First-principles data

BaTiS3 [Pm-3m] / MACE-MPA-0 (machine-learned potential) / energy relative to the Amm2 structure 13.76 meV/atom
rhombohedral Ge$_{13}$Si [R3m, #160], +1.5% equibiaxial strain in (10$\bar{1}$0) / GGA-PBEsol / energy relative to the unstrained cell 4.666 meV/atom / mean in-plane stress, positive in tension 2.085 GPa
Pb5Se3Te2 [C2/m], -0.8% biaxial strain in the (0001) plane / rev-vdW-DF2 / volume 32.5 Å³ per atom
trigonal HfNb$_{2}$CN$_{2}$ [P$\bar{3}$m1, #164] / LDA (VWN) / computed band gap 0.00 eV
hexagonal Ba$_{2}$ZnS$_{3}$ [P$\bar{6}$, #174] / SevenNet-0 (machine-learned potential) / shear modulus (Hill average) 8.67 GPa / Young's modulus (Hill average) 23.30 GPa / elastic constant C11 46.00 GPa / elastic constant C12 31.98 GPa / elastic constant C13 9.27 GPa / elastic constant C33 38.76 GPa
monoclinic Ge$_{2}$HfN$_{4}$ [P2$_{1}$/m, #11] / GGA-PBEsol / mean distance from the Hf site to its 4 nearest neighbours 2.039 Å
LaBiFe2O6 [R3] / GGA-PBEsol / formation energy -1.90 eV per atom
CrVO3 [R3c] / r²SCAN / volume 9.8 Å³ per atom